Simulation summary

Calculations on RbBeAs (space group P63/mmc, hexagonal) with hybrid DFT (HSE06) yield an incompressibility of 41 GPa.

Calculations on Cu2ZnGeSTe3 (space group Cm, monoclinic) (ε_biax = +2.4% in the (001) plane) with DFT (PBEsol) yield a density of states within about 0.2 eV of the Fermi energy of 0.074 states/eV per atom, a ΔE vs. the undeformed cell of 5.661 meV per atom and a mean in-plane stress σ∥ (positive = tensile) of 1.547 GPa.

With PET-OMat-S+D3(BJ) (machine-learned potential), we obtain for zinc sulfide (space group P3m1, trigonal) an E_form of -0.9 eV/atom. When ZnS (zinc blende, F-43m) is measured, the formation enthalpy is -203 kJ/mol (298 K).

With MACE-MPA-0 (machine-learned potential), we obtain for Ni6ZnGe (space group P-6m2, hexagonal) (remark: without LO-TO splitting) a highest phonon wavenumber at q = 0 (without LO–TO splitting) of 269 cm^-1.

Calculations on MgZn3Po4 (space group P-43m, cubic) with HISS yield an elastic modulus C44 of 24.09 GPa, a Poisson's ratio (Voigt–Reuss–Hill average) of 0.308, an isotropic aggregate VP of 3.116 km s⁻¹, a polycrystalline shear wave velocity of 1.642 km s⁻¹ and a ΘD (elastic) of 170.9 K.

With PET-OMat-S (machine-learned potential), we obtain for CoFe (space group Pmma, orthorhombic) (remark: not the ground state) an E_form of 0.1 eV/atom.

Calculations on Nb2Fe3Co (space group P63/mmc, hexagonal) with DFT (r2SCAN) yield a net spin moment of 1.1 μB per atom.

With PET-OMat-S (machine-learned potential), we obtain for Pt2AgCu2 (space group I4mm) an E_form of 0.0 eV/atom.

Calculations on PdAgZnGa (space group F-43m, cubic) with hybrid DFT (HSE06) yield an incompressibility of 120 GPa.

With MACE-MPA-0 (machine-learned potential), we obtain for CaIrCoSi2 (space group C2) an E_form of -0.8 eV/atom.

Calculations on Ag2CdGeS3Se (space group Cm, monoclinic) with SCAN (remark: doubtful) yield a harmonic average of the effective mass of holes over crystal directions of 0.327 m0.

With DFT (r2SCAN), we obtain for Ta3Mo5 (space group Imm2, orthorhombic) (under an applied pressure of 2 GPa) a cell volume per atom of 16 Å³/atom.

With hybrid DFT (HSE06), we obtain for SrCaIrPtSn4 (space group Amm2, orthorhombic) (ε_biax = -1% in the (001) plane) a calculated VBM–CBM gap of 0.0 eV.

With DFT (r2SCAN), we obtain for Li4SnSiS6 (space group P1) (+1.5% uniaxial strain along [100]) a calculated VBM–CBM gap of 2.8 eV.

Calculations on Au8Ag3 (space group C2/m) (-1.5% biaxial strain in the (001) plane) with DFT (r2SCAN) yield an a of 9.101 Å, a b-axis lattice constant of 4.037 Å, a unit-cell edge length c of 10.74 Å, a ρ of 16.54 g/cm3, a mean distance to the closest neighbouring atom of 2.873 Å and a shortest bond length from Ag to its first coordination sphere of 2.870 Å.

Calculations on PtTa2S4Se2 (space group C2/m) (at 3 GPa) with r2SCAN+D3(BJ) yield a longest Ta–X distance (X = first-shell neighbor) of 2.603 Å and a relative volume variation of -6.028 %.